Computed values

Calculations on In4BN3As2 in R3m with PET-MAD-S 1.6 (machine-learned potential) yield a lowest zone-centre optic mode frequency (negative when imaginary) of -371.8 cm^-1.